Calculated properties

Q: What does scalar-relativistic PBE0 give for a free pair of neutral nickel and selenium atoms (lowest-lying state found, measured from the free-atom dissociation limit) (remark: not checked against measurements)?
A: The interaction energy at a separation of 0.6 Å is 835.0 eV, the interaction energy at a separation of 0.7 Å is 482.5 eV, the interaction energy at a separation of 0.8 Å is 284.4 eV, the interaction energy at a separation of 0.9 Å is 164.9 eV, the interaction energy at a separation of 1 Å is 97.10 eV and the interaction energy at a separation of 1.1 Å is 58.35 eV.

Task: estimate the RPBE//rev-vdW-DF2 result for SiHN(C(CH3)(NCH(CH3)2))(CH(CH3)2)(ad) on the (100) face of CoSi ending in a mixed Co–Si layer (remark: the same calculation in rev-vdW-DF2 missed its lab check).
Answer: ΔE_f [CH4(g)/NH3(g)/SiH4(g)/H2(g) reference] 8.25 eV

Task: estimate the RPBE//r2SCAN+rVV10 result for the reaction F(g) → F(surface) on F-covered W(110) at a coverage of 28.3 F atoms/nm², starting from the clean surface (surface area of 0.85 nm² per cell) (remark: r2SCAN+rVV10 missed its lab check; a rebuilt layer, which a real surface needn't reach).
Answer: coverage-averaged reaction energy, 0 → this coverage -4.18 eV

Task: estimate the PBEsol on HSE06 geometries result for the (B_Si + Zn_Si) complex in Si (charge 0, spin 1/2, about Cs symmetry, nucleus: Si with 4 Si at 2.35 to 2.37 Å, 2.35 Å from the atom with the most spin, mean of 2 alike) (remark: the ground state is unsure; probably depends on the cell's size; the isotropic part lacks core polarization).
Answer: ²⁹Si a_iso -4.98 MHz and A_dip(²⁹Si) (A∥ = A_iso + 2A_dip) -3.77 MHz

Task: estimate the rev-vdW-DF2 result for surface decomposition of AlHI2* to AlHI* + I* on the Al termination of θ-CuAl2(001) (remark: this method puts whole depositions too far uphill).
Answer: reaction energy at infinite separation of the adsorbed species 0.01 eV

Task: estimate the rev-vdW-DF2 result for CH2NH2* dissociation to CH2NH* + H* over ε-TaN(10-11) with N termination (remark: not checked against measurements).
Answer: reaction energy at infinite separation of the adsorbed species -1.28 eV

Task: estimate the r2SCAN on r2SCAN+rVV10 geometries result for the reaction Si-O + H2O → Si-OH + H-O of one molecule with one Si-O bond in Y2Si2O7 (amorphous) (at one 1.62 Å bond of the attacked SiO4 unit, selected for low transition-state energy, the leaving O bound to 1 Si and 2 Y at 94° and 126° from the bond) (remark: not checked against measurements; a learned potential made the glass; other bonds change too; the search is unsure in glasses with a metal).
Answer: energy of the pre-reaction complex relative to the gas-phase molecule and the bare glass -0.87 eV

Q: What does r2SCAN on r2SCAN+rVV10 geometries give for an N atom (bonded to 2 H and C, and to Si of the surface; donating an H bond to N) of intact adsorbed BuNH2 on NH2/NH-terminated a-Si3N4 (4.3 NH2 nm⁻², 4.3 NH nm⁻²) (surface concentration Γ = 0.86 nm⁻²) (remark: one small patch, and a learned potential made the glass; the surface is metastable, as it has a lower form; a bond of the surface opens)?
A: The ground-state Bader charge of N is -1.44 e, the net Bader charge of the core-ionized nitrogen atom, core-hole charge included is -1.35 e and the Bader electrons gained by the adsorbate upon core-hole creation (overestimates the charge transfer) is 0.21.